PtCoO2 (R-3m) by r2SCAN -> isotropically averaged Drude plasma energy 4.910 eV, ωp (basal plane) 6.013 eV, intraband plasma frequency ωp (E ∥ c) 0.120 eV, bulk resistivity × MFP, directional mean 22.09 10⁻¹⁶ Ω m², (ρλ)_ab 14.73 10⁻¹⁶ Ω m², ρ0 × λ (∥ c) 37290 10⁻¹⁶ Ω m²
B2 RhY by LDA (VWN) (remark: doubtful) -> isotropically averaged Drude plasma energy 4.216 eV
Y2C (R-3m), +1.5% biaxial strain in the (0001) plane by PBEsol (remark: doubtful) -> isotropically averaged Drude plasma energy 2.411 eV, ωp (basal plane) 2.719 eV
cubic Sn2Ag (Fm-3m), on the lattice of PtSn2 by r2SCAN -> isotropically averaged Drude plasma energy 8.596 eV, bulk resistivity × MFP, directional mean 8.871 10⁻¹⁶ Ω m²